{"formula": "sapphire (aluminum(III) oxide)", "case": "oxygen-site phosphorus, net charge -1 per defect, number density 1 x 10^20/cm^3, scattering by free charge carriers excluded", "xc": "HSE06 (partly with r2SCAN force constants) + T-matrix and Boltzmann transport", "remark": "the same calculation in r2SCAN missed its lab check on dopants that give free carriers; the defect's scattering is probably a little low", "average phonon-defect scattering rate at 2 THz due to force-constant changes only [ns⁻¹]": 1.5, "average phonon-defect scattering rate at 3 THz due to force-constant changes only [ns⁻¹]": 8.6, "average phonon-defect scattering rate at 4 THz due to force-constant changes only [ns⁻¹]": 38, "average phonon-defect scattering rate at 6 THz due to force-constant changes only [ns⁻¹]": 240, "average phonon-defect scattering rate at 8 THz due to force-constant changes only [ns⁻¹]": 210, "average phonon-defect scattering rate at 12 THz due to force-constant changes only [ns⁻¹]": 230}
{"formula": "carbon", "sg": "Fd-3m, #227", "case": "substitutional hydrogen dopant, charge state -1, 2 unpaired electrons, off-center H, free-carrier scattering neglected, defect concentration 1 × 10²⁰ cm⁻³, 300 K, RTA", "xc": "r2SCAN + T-matrix and Boltzmann transport", "remark": "this method missed its lab check on dopants that give free carriers; leaves out scattering by the defect's spin or reorientation", "frequency below which phonons contribute 50% of κ_L [THz]": 6.3, "phonon MFP at 50% thermal conductivity accumulation [nm]": 1200}
{"formula": "HCOOH* + F* → HCOO* + HF* on W(110)", "xc": "RPBE//rev-vdW-DF2", "remark": "the top lies below the separated reactants or products", "activation barrier with respect to the separately adsorbed reactants [eV]": 0.39}
{"formula": "single Hf-for-Al substitution in the surface plane of CoAl(110) with mixed Al/Co termination", "xc": "BEEF-vdW on rescaled rev-vdW-DF2 geometries", "remark": "the same calculation in rev-vdW-DF2 missed its lab check on pure metals", "ΔE_sub (Hf from Hf(s), Al to Al(s)) [eV]": -0.02, "energy of segregation from the corresponding site 4.1 Å deep to this site (negative if favorable) [eV]": -0.63}
{"formula": "gaseous GeF4", "case": "name: germanium tetrafluoride", "xc": "PBE0-D3(BJ)//ωB97X-D3(BJ)", "IE_v [eV]": 15.22}
{"formula": "one Hf atom on free-standing monolayer 1H-MoS2 with Nb in place of one Mo", "xc": "rev-vdW-DF2 on r2SCAN+rVV10 geometries", "remark": "not checked against measurements; a trap on the path costs more to leave; assumes that the spin changes freely", "through-sheet diffusion barrier from where the atom lands [eV]": 2.84}
{"formula": "gaseous WHCl3⁺", "case": "doublet, cation of: trichlorohydridotungsten", "xc": "ωB97X-D3(BJ)", "R_W–H [angstrom]": 1.664, "min. W-Cl distance (centre to ligand) [angstrom]": 2.162, "longest centre–ligand distance r_max(W–Cl) [angstrom]": 2.179, "smallest angle between two W–Cl bonds at the same W atom [degrees]": 112, "∠(Cl–W–Cl)_max [degrees]": 128, "narrowest Cl–W–H angle [degrees]": 99}
{"formula": "aqueous ligand substitution [MoOF3(OH)(H2O)] + HF → [MoOF4(H2O)] + H2O", "xc": "ωB97M-V/SMD//B3LYP-D4 with no outer waters", "remark": "not checked against measurements, and ωB97M-V/SMD's mean absolute error on binding constants is 8.1 log units", "logarithmic equilibrium constant log K at 25 °C": 1.0, "standard-state reaction Gibbs free energy (25 °C) [kJ/mol]": -5.8}